Calculated properties

Compound; Symmetry; System; Method; Remark; Surface energy σ [J/m²]
(010)-oriented SrFeN2 surface; P21/c; t_film = 15.3 Å; HSE06; doubtful: it includes the strain energy of another functional's geometry; 0.90
Sr3MgIn; Cmcm; (001) surface, 8.7 Å film; r2SCAN; -; 0.52
(001)-oriented WRu2 surface; I41/amd; t_film = 5.9 Å; PBEsol; -; 3.67
(0001)-oriented Ru6Pt surface; R-3m; t_film = 15.4 Å; SCAN+rVV10; doubtful: it includes the strain energy of another functional's geometry; 2.86
TiTaW2; Imm2; (010) surface, 6.8 Å film; EAM (force field); -; 2.04
(110)-oriented Ca2AgIn surface; Pmma; t_film = 9.1 Å; PBEsol; -; 0.79
Nb4GeSe8; F-43m; (001) surface, 10.4 Å film; r2SCAN; -; 0.27
(100)-oriented BaIr2As2 surface; I4/mmm; t_film = 8.1 Å; r²SCAN+D3(BJ)-ATM+SOC; doubtful: it includes the strain energy of another functional's geometry; 1.01
Pd2SeS3; P21; (100) surface, 11.5 Å film; PBEsol; -; 0.63
(100)-oriented GeSc2Te4 surface; I-4m2; t_film = 8.7 Å; HSE06; -; 0.26
(10-10)-oriented Y6Ga2Al surface; P-62m; t_film = 6.7 Å; BEEF-vdW; doubtful: it includes the strain energy of another functional's geometry; 1.08
(101)-oriented PdIn4 surface; P4/nbm; t_film = 4.3 Å; PBEsol; -; 0.71
(101)-oriented CuInSn surface; P42/mmc; t_film = 7.3 Å; r²SCAN+SOC; doubtful: it includes the strain energy of another functional's geometry; 0.64
IrNi5; P-62m; (10-10) surface, 3.8 Å film; PBEsol; -; 2.53
CaVB4; P6/mmm; (11-20) surface, 7.6 Å film; PBEsol; -; 2.37
(010)-oriented Cd2HgSSe2 surface; Cmc21; t_film = 3.7 Å; HSE06; -; 0.19
(11-20)-oriented Ag2Cu7 surface; P-31m; t_film = 4.6 Å; BEEF-vdW; doubtful: it includes the strain energy of another functional's geometry; 1.15
(010)-oriented NiCu5 surface; Amm2; t_film = 7.5 Å; r²SCAN+rVV10; doubtful: it includes the strain energy of another functional's geometry; 2.25
(11-20)-oriented YScPd4Sn2 surface; R-3m; t_film = 4.6 Å; r2SCAN; -; 1.10
Pt3Si; Pnma; (001) surface, 13.8 Å film; HSE06; doubtful: it includes the strain energy of another functional's geometry; 1.85
bismuth cobaltite (BiCoO3); Pnma; (100) facet, t_film = 10.9 Å; HSE06; -; 0.97
Pt4Sn; Imma; (001) surface, 14.7 Å film; PBEsol; -; 1.84
(100)-oriented TiV3 surface; P4/nmm; t_film = 6.0 Å; r2SCAN; -; 2.45
(100)-oriented CaRh2GeP surface; I4mm; t_film = 6.0 Å; SevenNet-0 (machine-learned potential); -; 1.08